r2SCAN on r2SCAN+rVV10 geometries run on hydroxylated monoclinic HfO2(-111), with 2.3 terminal OH and 2.3 bridging OH per nm², surface Hf atom (bonded to 6 O, and to O of the adsorbate; 1.9 Å below the adsorbate-free surface's top heavy atom; one of 2 alike) beside intact adsorbed MeSO3H, coverage 0.76 per nm² (remark: at best metastable, as a reacted form is lower) finished: Hf Bader charge (ground state) = 2.66 e, final-state partial charge on Hf from Bader analysis, including the charge of the core hole = 2.81 e, max–min spread in initial-state Hf 4f7/2 chemical shifts among like atoms = 0.07 eV